Calculated properties

| Formula | Space group | Method | Result |
|---|---|---|---|
| tetragonal MgNiN | P4/mmm | r²SCAN | C33 596.3 GPa; C44 52.22 GPa; Poisson's ratio ν_H in the Hill approximation 0.271; polycrystalline longitudinal sound velocity 7.232 km s⁻¹; polycrystalline shear wave velocity 4.056 km s⁻¹; Debye temperature derived from elastic moduli 597.5 K |
| orthorhombic Cd₂ZnTe₃ | Immm | r²SCAN+rVV10 | cell volume per atom 26.1 A^3/atom |
| tetragonal Cr₅Ir | P4/mmm | GGA-PBEsol | cell volume per atom 11.7 A^3/atom |
| monoclinic Sc₄CuO₇ | C2/m | HSE | formation energy per atom -3.01 eV per atom |